DFT results

Sc6Sb5Te (space group C2/m), (010) surface, 12.3 Å film by DFT (PBEsol) → surface energy 1.23 J/m²
Co2Pt2Cu5 (space group Imm2, #44) by DFT (r2SCAN) → calculated band gap 0.00 eV